Task: estimate the DFT (PBEsol) result for CrRe₂ (P3̄m1).
Answer: density of electronic states g(E) within roughly 0.2 eV on either side of the Fermi level 1.110 states/eV per atom

Task: estimate the DFT-LDA result for delta-tungsten mononitride.
Answer: density of electronic states g(E) within roughly 0.2 eV on either side of the Fermi level 0.479 states/eV per atom and avg. Fermi velocity vF 7.486 10⁵ m/s

Q: What does DFT (PBE) give for the (11-20) surface of FePd (R-3m) (8.1 Å film)?
A: The density of electronic states g(E) within roughly 0.2 eV on either side of the Fermi level is 0.891 states/eV per atom, the spin polarization near EF is -65.32 % and the maximum local spin moment is 3.063 μB.

Task: estimate the DFT (PBE) result for Rh₃W (P6₃/mmc).
Answer: density of electronic states g(E) within roughly 0.2 eV on either side of the Fermi level 0.775 states/eV per atom

Q: What does DFT (PBE) give for a (100)-oriented surface of Al₂TaSc (Pmn2₁) (t_film = 5.7 Å)?
A: The density of electronic states g(E) within roughly 0.2 eV on either side of the Fermi level is 0.894 states/eV per atom.

Task: estimate the DFT (PBEsol) result for a (111)-oriented surface of Al₃Co (Pm3̄m) (t_film = 10.9 Å).
Answer: density of electronic states g(E) within roughly 0.2 eV on either side of the Fermi level 0.481 states/eV per atom

Q: What does DFT-LDA give for a (110)-oriented surface of L10 CuNi (t_film = 3.5 Å) (remark: doubtful)?
A: The density of electronic states g(E) within roughly 0.2 eV on either side of the Fermi level is 1.886 states/eV per atom.

Task: estimate the DFT (PBE) result for a (110) slab of CdZnO₂ (slab thickness ca. 9 Å, Miller indices {100} referred to the underlying cubic lattice) (remark: doubtful).
Answer: density of electronic states g(E) within roughly 0.2 eV on either side of the Fermi level 0.045 states/eV per atom

Task: estimate the r2SCAN+rVV10 result for a 2D sheet of ReMoS₄ (C2/m) (1L).
Answer: density of electronic states g(E) within roughly 0.2 eV on either side of the Fermi level 0.482 states/eV per atom

Q: What does DFT (PBEsol) give for a (010)-oriented surface of MoW (Cmmm) (t_film = 11.2 Å)?
A: The density of electronic states g(E) within roughly 0.2 eV on either side of the Fermi level is 0.756 states/eV per atom.

Task: estimate the DFT (PBEsol) result for a (010)-oriented surface of In₂Mg (C2/m) (t_film = 6.5 Å).
Answer: density of electronic states g(E) within roughly 0.2 eV on either side of the Fermi level 0.564 states/eV per atom

Task: estimate the DFT (PBE) result for a (100)-oriented surface of SnZrTe (P4/nmm) (t_film = 4.1 Å) (remark: doubtful).
Answer: density of electronic states g(E) within roughly 0.2 eV on either side of the Fermi level 0.750 states/eV per atom

Q: What does DFT (PBEsol) give for a (110)-oriented surface of β′-CdAg (t_film = 11.7 Å)?
A: The density of electronic states g(E) within roughly 0.2 eV on either side of the Fermi level is 0.370 states/eV per atom.

Q: What does DFT (PBEsol) give for a (100)-oriented surface of TlNi₂S₂ (I4/mmm) (t_film = 5.6 Å)?
A: The density of electronic states g(E) within roughly 0.2 eV on either side of the Fermi level is 0.871 states/eV per atom.

Q: What does DFT (PBE) give for a (112̄0)-oriented surface of NiAs-type SnIr (t_film = 8.1 Å) (remark: doubtful)?
A: The density of electronic states g(E) within roughly 0.2 eV on either side of the Fermi level is 0.653 states/eV per atom.

Q: What does DFT (PBEsol) give for a (001)-oriented surface of Co₂Rh (Immm) (t_film = 15.4 Å) (remark: doubtful)?
A: The density of electronic states g(E) within roughly 0.2 eV on either side of the Fermi level is 1.377 states/eV per atom.

Q: What does revPBE give for a (111) film of Fe3Pt (about 11 Å thick, with Mn for the outermost Fe)?
A: The density of electronic states g(E) within roughly 0.2 eV on either side of the Fermi level is 1.076 states/eV per atom, the spin polarization near EF is -50.85 % and the maximum local spin moment is 3.631 μB.

Task: estimate the DFT (PBEsol) result for the (110) surface of TaRu2Al (P4/mmm) (4.4 Å film).
Answer: density of electronic states g(E) within roughly 0.2 eV on either side of the Fermi level 0.916 states/eV per atom

Q: What does DFT (PBE) give for a (001)-oriented surface of rock-salt hafnium carbide (Fm3̄m) (t_film = 16.3 Å)?
A: The density of electronic states g(E) within roughly 0.2 eV on either side of the Fermi level is 0.124 states/eV per atom.

Task: estimate the DFT (PBEsol) result for a (100)-oriented surface of Au₃Ti (I4/mmm) (t_film = 4.3 Å).
Answer: density of electronic states g(E) within roughly 0.2 eV on either side of the Fermi level 0.930 states/eV per atom, spin polarization near EF 31.61 % and maximum local spin moment 0.543 μB

Q: What does DFT (PBE) give for the (100) surface of TiSi (Cmmm) (10.8 Å film) (remark: doubtful)?
A: The density of electronic states g(E) within roughly 0.2 eV on either side of the Fermi level is 0.639 states/eV per atom.

Q: What does DFT (PBE) give for the (111) surface of W (Im-3m) (6.4 Å film)?
A: The density of electronic states g(E) within roughly 0.2 eV on either side of the Fermi level is 0.924 states/eV per atom.

Task: estimate the DFT (PBE) result for a (001)-oriented surface of NbZr (P2₁/m) (t_film = 22.6 Å).
Answer: density of electronic states g(E) within roughly 0.2 eV on either side of the Fermi level 1.380 states/eV per atom

Q: What does DFT (PBEsol) give for a (101̄0)-oriented surface of AlIr₂Si₂ (P3̄m1) (t_film = 10.7 Å)?
A: The density of electronic states g(E) within roughly 0.2 eV on either side of the Fermi level is 0.372 states/eV per atom.

Task: estimate the r2SCAN+D4 result for a (001)-oriented surface of pyrite-type copper disulfide (t_film = 11.6 Å).
Answer: density of electronic states g(E) within roughly 0.2 eV on either side of the Fermi level 0.467 states/eV per atom

Task: estimate the DFT (PBEsol) result for a (112̄0)-oriented surface of VHfN₂ (P6̄m2) (t_film = 7.1 Å).
Answer: density of electronic states g(E) within roughly 0.2 eV on either side of the Fermi level 0.610 states/eV per atom

Task: estimate the DFT (PBEsol) result for the (100) surface of PtBi2 (I4/mmm) (8.5 Å film).
Answer: density of electronic states g(E) within roughly 0.2 eV on either side of the Fermi level 0.466 states/eV per atom

Q: What does DFT (PBE) give for Cu₄LaCaGe₄ (C2/m)?
A: The density of electronic states g(E) within roughly 0.2 eV on either side of the Fermi level is 0.336 states/eV per atom.

Q: What does r2SCAN meta-GGA give for a (111) slab of Ir₃Hf (≈9 Å thick, Hf → Ta substitution at the outermost Hf sites)?
A: The density of electronic states g(E) within roughly 0.2 eV on either side of the Fermi level is 0.964 states/eV per atom.

Task: estimate the DFT-LDA result for HfSTe (C2/m).
Answer: density of electronic states g(E) within roughly 0.2 eV on either side of the Fermi level 0.172 states/eV per atom

Task: estimate the r2SCAN+rVV10 result for a (0001)-oriented surface of AgAu₂ (P3̄m1) (t_film = 7.0 Å).
Answer: density of electronic states g(E) within roughly 0.2 eV on either side of the Fermi level 0.280 states/eV per atom

Q: What does r2SCAN meta-GGA give for a (001)-oriented surface of monoclinic copper(II) fluoride (t_film = 11.7 Å)?
A: The density of electronic states g(E) within roughly 0.2 eV on either side of the Fermi level is 0.661 states/eV per atom.